| Crystal | Space group | System | Functional | Calculated VBM–CBM gap [eV] | experiment |
|---|---|---|---|---|---|
| V2Zr2S3Se5 | - | freestanding sheet | GGA-PBEsol | 0.0 | - |
| zinc-blende ZnSe | F-43m | (110) surface, 10.0 Å film | HSE06 hybrid DFT | 2.9 | bulk ZnSe (F-43m): band gap = 2.7 eV (bulk) |
| Sn2TiZrS8 | - | freestanding sheet | r2SCAN+rVV10 | 0.5 | - |
| moganite (SiO2) | C2/c | (001) surface, 13.7 Å film | DFT-LDA | 2.1 | bulk SiO2 (amorphous, fused silica): band gap = 9.0 eV (298 K) |
| Al6ThLu | P-6m2 | (11-20) surface, 15.7 Å thick | r2SCAN meta-GGA | 0.0 | - |
| NiCuS2 | P3m1 | - | r2SCAN meta-GGA | 0.0 | - |
| Mo3Nb2 | I4/mmm | (110) surface, 9.0 Å thick | r2SCAN meta-GGA | 0.0 | - |
| TiZrS4 | P2_1/m | (010) surface, 3.7 Å thick | GGA-PBE | 1.4 | - |
| SnGeBi4Te8 | Cm | - | HSE06@PBE | 0.3 | - |
| NiCoFe2 | I-4m2 | (100) surface, 6.9 Å thick | GGA-PBEsol | 0.0 | - |
| AlYN2 | R-3m | - | HSE06 hybrid DFT | 1.8 | - |
| cubic GaAs | - | (110) surface, 10.2 Å thick | DFT-LDA | 0.7 | bulk GaAs (zincblende, F-43m): band gap = 1.4 eV |